DFT (LDA) gives the Y-Ga compound YGa2 (space group #191) (-2.25% biaxial strain in the (11-20) plane) a mean Fermi velocity ⟨v_F⟩ of 6.217 10⁵ m/s.
DFT-PBEsol predicts that the tin sulfide SnS (space group #131) (on the lattice of PtS) (remark: doubtful) has a mean Fermi velocity ⟨v_F⟩ of 5.617 10⁵ m/s.
DFT-PBE gives TaNbN2 (space group P4/mmm) (on the lattice of TaNbC2) (remark: doubtful) a mean Fermi velocity ⟨v_F⟩ of 7.924 10⁵ m/s.
DFT-PBE gives the W-Mo compound W3Mo (space group #123) (remark: doubtful) a mean Fermi velocity ⟨v_F⟩ of 6.131 10⁵ m/s.
DFT-r2SCAN predicts that B2 CuPd (space group Pm-3m) has a mean Fermi velocity ⟨v_F⟩ of 4.333 10⁵ m/s, a Drude plasma energy ħω_p averaged over directions of 5.973 eV and an orientation-averaged ρλ product of 9.636 10⁻¹⁶ Ω m².
DFT-PBE predicts that AuCu3-type ScIn3 (space group Pm-3m) (remark: doubtful) has a mean Fermi velocity ⟨v_F⟩ of 6.183 10⁵ m/s.
DFT-PBE gives the Co-Cu-Al compound CoCu2Al (space group #123) a mean Fermi velocity ⟨v_F⟩ of 3.405 10⁵ m/s, a Voigt–Reuss–Hill shear modulus of 70.81 GPa, a Young's modulus (Voigt–Reuss–Hill average) of 184.8 GPa and an isotropic Poisson ratio (VRH) of 0.305.
DFT-PBEsol gives the W-Mo compound WMo (space group #129) (remark: doubtful) a mean Fermi velocity ⟨v_F⟩ of 5.065 10⁵ m/s.
DFT-PBEsol gives L12 Ni3Si (+1.6% uniaxial strain along [111]) a mean Fermi velocity ⟨v_F⟩ of 1.658 10⁵ m/s, a Drude plasma energy ħω_p averaged over directions of 1.816 eV, a ħω_p,ab of 1.828 eV, a Drude ħω_p (c-axis component) of 1.793 eV, an orientation-averaged ρλ product of 24.75 10⁻¹⁶ Ω m² and a (ρλ)_ab of 24.25 10⁻¹⁶ Ω m².
DFT (LDA) predicts that the Ni-Ga compound NiGa2 (space group #164) (on the lattice of NiAl2) (remark: doubtful) has a mean Fermi velocity ⟨v_F⟩ of 6.385 10⁵ m/s.
BLYP gives the Ag-Sn compound AgSn (space group #164) (remark: doubtful) a mean Fermi velocity ⟨v_F⟩ of 9.558 10⁵ m/s.
DFT-PBEsol gives the Ta-Ag-Co compound TaAgCo2 (space group #123) a mean Fermi velocity ⟨v_F⟩ of 4.224 10⁵ m/s, a Voigt–Reuss–Hill shear modulus of 108.7 GPa, a Young's modulus (Voigt–Reuss–Hill average) of 281.9 GPa, a single-crystal elastic constant C11 of 356.5 GPa, a single-crystal elastic constant C12 of 135.1 GPa and a single-crystal elastic constant C13 of 196.6 GPa.
DFT-r2SCAN predicts that the Ag-In compound Ag3In (space group #25) (remark: doubtful) has a mean Fermi velocity ⟨v_F⟩ of 10.45 10⁵ m/s.
optB88-vdW gives the Ta-Ti-Mo compound TaTiMo (space group #156) (remark: doubtful) a mean Fermi velocity ⟨v_F⟩ of 3.160 10⁵ m/s.
r²SCAN+rVV10 gives epsilon-TiH2 (at 3 GPa) (remark: doubtful) a mean Fermi velocity ⟨v_F⟩ of 2.878 10⁵ m/s.
PBE+SOC gives 4H-Ag (started as P63/mmc) (remark: doubtful) a mean Fermi velocity ⟨v_F⟩ of 13.70 10⁵ m/s.